Calculated properties

Calculations on hexagonal ordered Mg0.5Zn1.5Cu (P63/mmc) with r2SCAN meta-GGA yield a 3d orbital population per Cu atom (occupied states) of 9.8, a copper 3d band centre (filled states only, Fermi level at zero) of -3.52 eV, a 3d orbital population per Zn atom (occupied states) of 10 and a zinc 3d band centre (filled states only, Fermi level at zero) of -7.89 eV.
Calculations on orthorhombic IrMgZn (Imma) with r2SCAN meta-GGA yield a 5d orbital population per Ir atom (occupied states) of 8.5, an iridium 5d band centre (filled states only, Fermi level at zero) of -2.54 eV, a 3d orbital population per Zn atom (occupied states) of 9.9 and a zinc 3d band centre (filled states only, Fermi level at zero) of -7.48 eV.
Calculations on orthorhombic C4H12AlF5N10 (Fdd2) with r2SCAN+rVV10 yield a 1s orbital population per H atom (occupied states) of 0.4, a centre of gravity of the occupied H 1s states with respect to the top of the valence band of -8.16 eV, a 2p orbital population per F atom (occupied states) of 5.7 and a centre of gravity of the occupied F 2p states with respect to the top of the valence band of -4.21 eV.
Calculations on NbMoRhIr (Pmmm) with r2SCAN meta-GGA yield a 5d orbital population per Ir atom (occupied states) of 7.8 and an iridium 5d band centre (filled states only, Fermi level at zero) of -3.26 eV.
Calculations on hexagonal B2LuOs3 (P6/mmm) with r2SCAN meta-GGA yield a 2p orbital population per B atom (occupied states) of 2.5 and a boron 2p band centre (filled states only, Fermi level at zero) of -4.74 eV.
Calculations on monoclinic LaCm3(PO4)4 (Cm) with r2SCAN meta-GGA yield a Cm 5f orbital occupancy per atom of 7.1, a centroid of the occupied Cm 5f PDOS (VBM set to zero) of -0.48 eV, a 3p orbital population per P atom (occupied states) of 1.0, a centre of gravity of the occupied P 3p states with respect to the top of the valence band of -5.41 eV, a 2p orbital population per O atom (occupied states) of 4.9 and a centre of gravity of the occupied O 2p states with respect to the top of the valence band of -3.00 eV.
Calculations on monoclinic AcRbSiTe4 (P21/m) with r2SCAN+rVV10 yield a 5s orbital population per Te atom (occupied states) of 1.7, a centre of gravity of the occupied Te 5s states with respect to the top of the valence band of -10.45 eV, a 5p orbital population per Te atom (occupied states) of 4.5 and a centre of gravity of the occupied Te 5p states with respect to the top of the valence band of -1.90 eV.
Calculations on orthorhombic CF2NaO3Yb (Pnma) with r2SCAN meta-GGA yield a 5d orbital population per Yb atom (occupied states) of 1.0, a centre of gravity of the occupied Yb 5d states with respect to the top of the valence band of -4.04 eV, a 4f orbital population per Yb atom (occupied states) of 13, a centre of gravity of the occupied Yb 4f states with respect to the top of the valence band of -1.20 eV, a 2p orbital population per C atom (occupied states) of 1.4 and a centre of gravity of the occupied C 2p states with respect to the top of the valence band of -5.69 eV.
With r2SCAN meta-GGA, we obtain for HfAgAu2 (Pmmn) a 5d orbital population per Hf atom (occupied states) of 3.2, a hafnium 5d band centre (filled states only, Fermi level at zero) of -3.03 eV, a 4d orbital population per Ag atom (occupied states) of 9.8, a silver 4d band centre (filled states only, Fermi level at zero) of -5.22 eV, a 5d orbital population per Au atom (occupied states) of 9.6 and a gold 5d band centre (filled states only, Fermi level at zero) of -5.20 eV.
Calculations on monoclinic I6NaTl5 (C2/m) with r2SCAN+rVV10 yield a 6s orbital population per Tl atom (occupied states) of 2.0, a centre of gravity of the occupied Tl 6s states with respect to the top of the valence band of -4.13 eV, a 6p orbital population per Tl atom (occupied states) of 0.9, a 5p orbital population per I atom (occupied states) of 5.3 and a centre of gravity of the occupied I 5p states with respect to the top of the valence band of -1.65 eV.
With r2SCAN meta-GGA, we obtain for monoclinic CaIn2Ni4Y2 (C2/m) a 5p orbital population per In atom (occupied states) of 2.7 and an indium 5p band centre (filled states only, Fermi level at zero) of -2.59 eV.
Calculations on monoclinic Cu2Pt4Rh3 (C2/m) with r2SCAN meta-GGA yield a 4d orbital population per Rh atom (occupied states) of 8.2, a rhodium 4d band centre (filled states only, Fermi level at zero) of -2.75 eV, a 5d orbital population per Pt atom (occupied states) of 8.9, a platinum 5d band centre (filled states only, Fermi level at zero) of -3.68 eV, a 3d orbital population per Cu atom (occupied states) of 9.7 and a copper 3d band centre (filled states only, Fermi level at zero) of -2.46 eV.
Calculations on triclinic K4O12Pu3Y (P-1) with r2SCAN+U yield a 3p orbital population per K atom (occupied states) of 6.0, a centre of gravity of the occupied K 3p states with respect to the top of the valence band of -12.34 eV, a 4d orbital population per Y atom (occupied states) of 1.1, a centre of gravity of the occupied Y 4d states with respect to the top of the valence band of -3.18 eV, a 6d orbital population per Pu atom (occupied states) of 1.6 and a centre of gravity of the occupied Pu 6d states with respect to the top of the valence band of -3.48 eV.
Calculations on Ra2NiNpO6 (Fm-3m) with r2SCAN+U yield a 2p orbital population per O atom (occupied states) of 4.9 and a centre of gravity of the occupied O 2p states with respect to the top of the valence band of -2.03 eV.
Calculations on LaAu9Ga3 (C2/m) with r2SCAN meta-GGA yield a 5d orbital population per La atom (occupied states) of 2.1, a lanthanum 5d band centre (filled states only, Fermi level at zero) of -3.25 eV, a 4f orbital population per La atom (occupied states) of 0.2, a lanthanum 4f band centre (filled states only, Fermi level at zero) of -2.67 eV, a 5d orbital population per Au atom (occupied states) of 9.7 and a gold 5d band centre (filled states only, Fermi level at zero) of -4.79 eV.
With r2SCAN+rVV10, we obtain for triclinic C9H8N2O6 (P-1) a 2p orbital population per N atom (occupied states) of 2.7 and a centre of gravity of the occupied N 2p states with respect to the top of the valence band of -7.00 eV.
With r2SCAN meta-GGA, we obtain for tetragonal Ir12NiRh3 (P4/mmm) a 3d orbital population per Ni atom (occupied states) of 8.7, a nickel 3d band centre (filled states only, Fermi level at zero) of -2.41 eV, a 4d orbital population per Rh atom (occupied states) of 8.1, a rhodium 4d band centre (filled states only, Fermi level at zero) of -3.64 eV, a 5d orbital population per Ir atom (occupied states) of 7.8 and an iridium 5d band centre (filled states only, Fermi level at zero) of -3.80 eV.
With r2SCAN meta-GGA, we obtain for cubic HfMo2Nb (Fm-3m) a 5d orbital population per Hf atom (occupied states) of 3.0, a hafnium 5d band centre (filled states only, Fermi level at zero) of -1.82 eV, a 4d orbital population per Nb atom (occupied states) of 4.1, a niobium 4d band centre (filled states only, Fermi level at zero) of -1.89 eV, a 4d orbital population per Mo atom (occupied states) of 5.3 and a molybdenum 4d band centre (filled states only, Fermi level at zero) of -1.71 eV.
Calculations on triclinic C12H15O2S4Sb (P-1) with r2SCAN+rVV10 yield a 5s orbital population per Sb atom (occupied states) of 1.8, a centre of gravity of the occupied Sb 5s states with respect to the top of the valence band of -7.27 eV, a 5p orbital population per Sb atom (occupied states) of 2.3, a centre of gravity of the occupied Sb 5p states with respect to the top of the valence band of -2.44 eV, a 1s orbital population per H atom (occupied states) of 0.7 and a centre of gravity of the occupied H 1s states with respect to the top of the valence band of -5.38 eV.
Calculations on monoclinic CuMnPd3 (C2/c) with r2SCAN meta-GGA yield a 3d orbital population per Mn atom (occupied states) of 5.4, a manganese 3d band centre (filled states only, Fermi level at zero) of -3.08 eV, a 4d orbital population per Pd atom (occupied states) of 9.4, a palladium 4d band centre (filled states only, Fermi level at zero) of -2.75 eV, a 3d orbital population per Cu atom (occupied states) of 9.8 and a copper 3d band centre (filled states only, Fermi level at zero) of -2.30 eV.
With r2SCAN meta-GGA, we obtain for rhombohedral CuNi2PtSc4 (R-3m) a 3d orbital population per Cu atom (occupied states) of 9.7 and a copper 3d band centre (filled states only, Fermi level at zero) of -3.49 eV.
With r2SCAN meta-GGA, we obtain for tetragonal MgN2Sn (I-42d) a 5s orbital population per Sn atom (occupied states) of 1.0, a centre of gravity of the occupied Sn 5s states with respect to the top of the valence band of -7.87 eV, a 5p orbital population per Sn atom (occupied states) of 1.2, a centre of gravity of the occupied Sn 5p states with respect to the top of the valence band of -2.94 eV, a 2p orbital population per N atom (occupied states) of 4.6 and a centre of gravity of the occupied N 2p states with respect to the top of the valence band of -1.86 eV.
With r2SCAN+rVV10, we obtain for monoclinic Cs2I6Li2Sn (C2/m) a 5p orbital population per Cs atom (occupied states) of 6.0, a centre of gravity of the occupied Cs 5p states with respect to the top of the valence band of -7.95 eV, a 5s orbital population per Sn atom (occupied states) of 2.0, a centre of gravity of the occupied Sn 5s states with respect to the top of the valence band of -5.21 eV, a 5p orbital population per Sn atom (occupied states) of 1.6 and a 5p orbital population per I atom (occupied states) of 5.6.
With r2SCAN+rVV10, we obtain for tetragonal InLa2OSr (P4/mmm) a 5p orbital population per In atom (occupied states) of 2.6, an indium 5p band centre (filled states only, Fermi level at zero) of -1.28 eV, a 2p orbital population per O atom (occupied states) of 4.9 and an oxygen 2p band centre (filled states only, Fermi level at zero) of -5.34 eV.